With PET-OMat-S (machine-learned potential), we obtain for Ta4Rh3 (P6/mmm) a Hill shear modulus of 109.0 GPa, a VRH-averaged elastic modulus E of 281.1 GPa, a C11 of 421.2 GPa, a C12 of 149.0 GPa, a C13 of 87.23 GPa and a C33 of 507.8 GPa.

With Stillinger-Weber (force field), we obtain for CdZn3SSe3 (Cm) a Hill shear modulus of 32.61 GPa, a VRH-averaged elastic modulus E of 84.55 GPa, a Poisson's ratio (Voigt–Reuss–Hill average) of 0.296, an isotropic aggregate VP of 4.673 km s⁻¹, a transverse elastic wave velocity in the polycrystal of 2.515 km s⁻¹ and a Debye temperature (elastic) of 292.9 K.

Calculations on cubic Cl6 Cs2 Pd1 (Fm-3m, no. 225) with DFT-PBEsol yield a Hill shear modulus of 6.68 GPa, a VRH-averaged elastic modulus E of 16.85 GPa, a C11 of 18.86 GPa, a C12 of 8.23 GPa and a C44 of 7.78 GPa.

Calculations on tetragonal As1 Ca2 Cl1 (P4/mmm, no. 123) with PET-MAD-S 1.6 (machine-learned potential) yield a Hill shear modulus of 33.74 GPa, a VRH-averaged elastic modulus E of 80.49 GPa, a C11 of 78.26 GPa, a C12 of 26.74 GPa, a C13 of 10.48 GPa and a C33 of 149.4 GPa.

Calculations on rhombohedral B1 In1 N1 P1 (R3m, no. 160) with DFT-PBEsol yield a Hill shear modulus of 75.89 GPa, a VRH-averaged elastic modulus E of 191.9 GPa, a C11 of 247.7 GPa, a C12 of 69.00 GPa, a C13 of 63.91 GPa and a C33 of 343.4 GPa.

Calculations on monoclinic Bi1 K2 S4 Y1 (P2/m, no. 10) with PET-OMAD-S (machine-learned potential) yield a Hill shear modulus of 26.30 GPa, a VRH-averaged elastic modulus E of 65.40 GPa, a Poisson's ratio (Voigt–Reuss–Hill average) of 0.243, an isotropic aggregate VP of 4.370 km s⁻¹, a transverse elastic wave velocity in the polycrystal of 2.545 km s⁻¹ and a Debye temperature (elastic) of 284.6 K.

Calculations on orthorhombic Ag1 Nb5 (Cmmm, no. 65) with MACE-MPA-0 (machine-learned potential) yield a Hill shear modulus of 39.78 GPa, a VRH-averaged elastic modulus E of 109.9 GPa, a Poisson's ratio (Voigt–Reuss–Hill average) of 0.381, an isotropic aggregate VP of 4.862 km s⁻¹, a transverse elastic wave velocity in the polycrystal of 2.130 km s⁻¹ and a Debye temperature (elastic) of 272.9 K.

With DFT-PBEsol, we obtain for BaCaBiF (P4/nmm) a Hill shear modulus of 16.44 GPa, a VRH-averaged elastic modulus E of 42.39 GPa, a C11 of 57.75 GPa, a C12 of 21.87 GPa and a C13 of 25.10 GPa.